Calculated properties

Mo(NtBu)2(NMe2)2 adsorbed on bare Mo(110), 0.65 intact molecules per nm² | r2SCAN+rVV10 (remark: at best metastable, as a reacted form is lower in r2SCAN+rVV10) | shortest bond from adsorbate Mo to surface Mo: 2.65 Å | shortest interfacial N-Mo bond, adsorbate N to substrate Mo: 1.97 Å | largest-magnitude change in Mo-N bond length on adsorption (signed): 0.314 Å | largest-magnitude change in C-N bond length on adsorption (signed): 0.042 Å | largest-magnitude change in C-H bond length on adsorption (signed): 0.012 Å